Computed values

With r2SCAN+rVV10, we obtain for BN2Sc (Aem2, no. 39) a density of states within about 0.2 eV of the Fermi energy of 0.030 states/eV per atom.